DFT results

NbWNi2Ge2 (Pmn21) was studied in r2SCAN meta-GGA, where its mean W–neighbor distance (16 nearest neighbors) equals 2.934 Å.